Compound, Case, Functional, Remark, 300 °C effective formation energy referred to the bulk crystal at stoichiometry [eV]
the Si adatom on Ni/Si-terminated δ-Ni2Si(101), "ideal cut, lowest-energy termination", RPBE, not checked against measurements, 0.31